1. 4H-SiC, point defect Mn_Si, site 2a, first coordination shell 4 × C, average site–C distance 1.88 Å: r²SCAN d_NN(Mn–C) at q = +1 1.90 Å, Δr(Mn) from the lattice site, q = +1 0.02 Å, d_NN(Mn–C) at q = 0 1.95 Å, Δr(Mn) from the lattice site, q = 0 0.05 Å, d_NN(Mn–C) at q = -1 1.99 Å, Δr(Mn) from the lattice site, q = -1 0.02 Å